Computed values

Crystal, Space group, System, Functional, Remark, E_form (EF at midgap) [eV]
BiSe2, C2/m, "Se vacancy, site 4i at 0.42 0 0.04, in the growth that favours it most", r²SCAN+rVV10 with HSE06 band edges, -, 0.82
AgAuF4, I4/mcm, "S on F's site, in the growth that favours it most", r²SCAN with HSE06 band edges, -, 3.33
TlRe3Se4Cl2, "P-1, triclinic", "Cl vacancy, Wyckoff position 2i (0.08, 0.92, 0.24), at the chemical potential limit that most favours the defect", r²SCAN+rVV10 with HSE06 band edges, -, 1.16
ordered Hf0.25Zr0.75O2, "P1, triclinic", "substitutional Cl impurity at the O site, lattice site 1a (0.34 0.36 0.4), growth environment most favourable for its incorporation", r²SCAN with HSE06 band edges, -, 0.99
Ta9VO25, "I-4, tetragonal", "vanadium vacancy, at the chemical potential limit most favorable to the defect", r²SCAN with HSE06 band edges, further charges may be stable, 5.88
lanthanum disilicate (La2Si2O7), "C2/m, monoclinic", "substitutional Mg impurity at the La site, at the chemical potential limit most favorable to the defect", r²SCAN with HSE06 band edges, further charges may be stable, 0.90
BaGaSnH, "P3m1, trigonal", "Ga self-interstitial, in equilibrium with the host's decomposition products", r²SCAN with HSE06 band edges, further charges may be stable, 2.79
TiNb3O6, "R-3, rhombohedral", "substitutional N impurity at the O site, Wyckoff position 18f (0.03, 0.21, 0.67), at the chemical potential limit most favorable to the defect", r²SCAN with HSE06 band edges, -, 0.87